DFT results

HSE06 predicts that Li_As in Cu₃AsS₄ (space group P4̄3m, No. 215) (1 of 8 replaced) has a near-Fermi-level density of states (DOS, window half-width ≈ 0.4 eV) of 0.318 states/eV per atom. HISS predicts that the Al₂SSe₂(010) surface (space group Imm2, No. 44) (slab thickness = 11.3 Å) has a calculated band gap of 3.86 eV. HSE06 gives B₆N₅P (space group Pmm2, No. 25) a calculated largest Eg near the Fermi energy of 1.268 eV and a calculated E_LUMO − E_HOMO of 1.268 eV. r2SCAN gives Pb₂Hg₂SeS₃ (space group P3m1, No. 156) a formation energy per atom of -0.40 eV/atom. HSE06 predicts that the (001) surface of lithium cadmium borate (LiCdBO₃) (space group P1̄, No. 2) (slab thickness = 11.0 Å) has a specific surface energy of 0.30 J/m^2. HSE06 gives a sheet of SnGeS₂Se₂ (space group P2₁/m, No. 11) (3-layer) (remark: doubtful) an electron affinity χ of 5.59 eV. MS-PBEl gives a neutral Hf-on-Y antisite in Y2HfP3 (space group I4/mmm) (30-atom cell, from the pure elements) (remark: doubtful: it includes the strain energy of another functional's geometry) a defect formation enthalpy ΔHf of 1.02 eV. vdW-DF3-opt1 predicts that the Ta₃W₂Mo₂(010) surface (space group P1̄, No. 2) (slab thickness = 17.9 Å) (remark: doubtful: it includes the strain energy of another functional's geometry) has a specific surface energy of 3.52 J/m^2. PBEsol gives CdSbP (space group C2) (remark: without LO-TO splitting) an ω_max(Γ) of 417 cm⁻¹. r2SCAN gives MgScNi (space group P6̄2m, No. 189) a formation energy per atom of -0.24 eV/atom. HSEsol gives MgAgZn₂Se₄ (space group I4̄2m, No. 121) a near-Fermi-level density of states (DOS, window half-width ≈ 0.4 eV) of 0.416 states/eV per atom. r2SCAN gives neutral V_Ca in BaCaZnS₃ (space group Cmcm, No. 63) (36-atom supercell, elemental reference states) a defect formation enthalpy ΔHf of 7.83 eV. PBEsol+SOC predicts that Hf2V3Mo2 (space group C2/m) has a near-Fermi-level density of states (DOS, window half-width ≈ 0.4 eV) of 1.355 states/eV per atom. mBJ gives Ir_Ru in B20 ruthenium monosilicide (Ir doping level: 25%) (remark: doubtful: the moment doesn't fit the electron count, so bands are partly filled on this k-mesh) a total magnetization of the cell of 0.520 μ_B and a maximum local spin moment of 0.143 μ_B. PET-MAD-S 1.6 (machine-learned potential) predicts that a neutral Ti vacancy in TiRuRhZn (space group P4mm) (32-atom cell, from the pure elements) has a defect formation enthalpy ΔHf of 4.69 eV. r2SCAN predicts that Mo_Ge in tetragonal germanium dioxide (1 of 16 replaced) (remark: doubtful: differences from other cells or methods may come from unequal k-meshes, smearings or other settings) has a maximum local spin moment of 1.217 μ_B.